DFT results

When hexagonal Pd2Ge is calculated with revPBE, the DOS within ~0.4 eV of E_F is 0.228 states/eV per atom.
We ran PET-MAD-S 1.6 (machine-learned potential) on Li2MgTl [Fm-3m, cubic] and found that its E_f is -0.23 eV per atom.
We ran PBEsol on WAlN2(11-20) [P3m1, trigonal] (5.9 Å film) and found that its average distance from each atom to its closest neighbor is 1.873 Å, its film thickness (nucleus to nucleus) is 4.616 Å and its minimum distance between any two atoms is 1.810 Å.
When hcp Rh [P63/mmc, hexagonal] is calculated with LDA (remark: doubtful), the average Fermi velocity is 3.714 10⁵ m/s.
We ran PBEsol on α-TiPt(100) (13.7 Å film) and found that its average distance from each atom to its closest neighbor is 2.658 Å, its film thickness (nucleus to nucleus) is 11.56 Å and its minimum distance between any two atoms is 2.597 Å.
When rosiaite-type CaSb2O6(11-20) (5.3 Å film) is calculated with PBE+D3(BJ) (remark: doubtful: it includes the strain energy of another functional's geometry), the surface energy per unit area is 1.29 J m-2.
We ran LAK on the (11-20) surface of alpha-GeTe [R3m] (8.4 Å film) and found that its electron affinity (EA) is 3.98 eV. As measured, GeTe (R3m) has an electron affinity of 4.2 eV (2e+20 carriers per cm³, from Al-Al2O3-GeTe junction, tunnelling).
When ordered HgS0.5Se0.5 [P3m1, trigonal] is calculated with PBE (remark: doubtful), the Voigt–Reuss–Hill shear modulus is 13.46 GPa, the polycrystalline Young's modulus (Hill) is 36.80 GPa, the C11 is 64.53 GPa, the C12 is 40.96 GPa, the C13 is 31.69 GPa and the C33 is 77.26 GPa.